Task: estimate the ωB97M-V//ωB97X-D3(BJ) result for the vapor-phase conversion of IrCl3 and CH3 into IrCl2 and CH3Cl by an abstraction mechanism.
Answer: Eckart κ(T) for the highest transition state at T = 100 °C 1.1, Eckart κ(T) for the highest transition state at T = 200 °C 1, Eckart κ(T) for the highest transition state at T = 300 °C 1 and Eckart κ(T) for the highest transition state at T = 400 °C 1